Simulation summary

r2SCAN+D3(BJ)-ATM gives Hg substituting for Sc (site 1 of 4) in Sc4HfTiO10 (Cm) (1 in 12) a theoretical maximum gap around the Fermi energy of 2.776 eV and a theoretical HOMO-LUMO gap of 0.489 eV.